Calculated properties

Calculations on the second transition state in the aqueous cleavage of the Y-O bond of YF2(H2O)-OY(OH)2(H2O) (a cluster model of Y2O3) by HF (3 further explicit waters, etchant at 1 mol/L, a path on which the metal first binds the new group; at this point: Y-O breaks) with B3LYP-D4/C-PCM yield a Y-O distance (bond to the leaving group) of 3.261 Å and a magnitude of the imaginary frequency of 70 cm-1.